Computed values

Crystal; Space group; System; experiment; Theory; Remark; Result
montroydite (HgO); Pnma; +1.5% uniaxial strain along [100]; -; r2SCAN+rVV10; -; "hole effective mass (harmonic mean over directions) 1.219 m₀; strain energy E_s 1.007 meV atom⁻¹; uniaxial normal stress (compression negative) 1.330 GPa"
chalcopyrite CuGaS2; I-42d; -3% uniaxial strain along [110], other dimensions held; unstrained CuGaS2 (chalcopyrite, I-42d): hole mass 0.69 m_e; PBEsol; -; "hole effective mass (harmonic mean over directions) 0.382 m₀; uniaxial normal stress (compression negative) -4.629 GPa"
CaGa4O7; C2/c; uniaxially strained by +2.4% along [100], zero transverse strain; -; r2SCAN; doubtful; hole effective mass (harmonic mean over directions) 1.808 m₀
Br6SbTlZn; P312; lattice parameters set to TlCdSbBr6 values; -; vdW-DF3-opt2; -; hole effective mass (harmonic mean over directions) 3.168 m₀
F4GeIn2; I4/mmm; -; -; r2SCAN+rVV10; -; "hole effective mass (harmonic mean over directions) 1.802 m₀; median of the optical transition energies 3.019 eV"
B2N3Sc; P6_3/m; -; -; r2SCAN+rVV10; -; hole effective mass (harmonic mean over directions) 1.093 m₀
InLaSe3; R3m; -; -; r2SCAN+D3(BJ); -; "hole effective mass (harmonic mean over directions) 0.968 m₀; Hill shear modulus 15.44 GPa; Young's modulus (Voigt–Reuss–Hill average) 39.98 GPa; C11 70.93 GPa; C12 25.38 GPa"
BiK2S4Y; P2/m; -; -; mBJ; doubtful; hole effective mass (harmonic mean over directions) 0.801 m₀
C4H5ClN2O4; P2_1/c; -; -; HSE06+D3; doubtful; hole effective mass (harmonic mean over directions) 9.143 m₀
SnSiN2; Ima2; at 5 GPa; -; PBEsol; doubtful; hole effective mass (harmonic mean over directions) 0.451 m₀
MgO6Sn2Sr; R3; lattice parameters set to MgCdSn2O6 values; -; MS1; doubtful; hole effective mass (harmonic mean over directions) 3.000 m₀
Cs4RbCuSb2; R-3m; -; -; LDA; -; hole effective mass (harmonic mean over directions) 0.873 m₀
CoCsS2; R3m; lattice parameters set to CsIrS2 values; -; r2SCAN+rVV10; -; hole effective mass (harmonic mean over directions) 2.376 m₀
BrCdCl2Rb; P4/mmm; -1% [001] uniaxial strain; -; PBEsol; -; "hole effective mass (harmonic mean over directions) 0.483 m₀; strain energy E_s 0.610 meV atom⁻¹; uniaxial normal stress (compression negative) -0.552 GPa"
B6CaO12Pb2; R-3; -; -; WC; -; hole effective mass (harmonic mean over directions) 1.737 m₀
C6H6In2F2O4; P-1; at 2 GPa; -; HSE06+D3; doubtful; hole effective mass (harmonic mean over directions) 1.188 m₀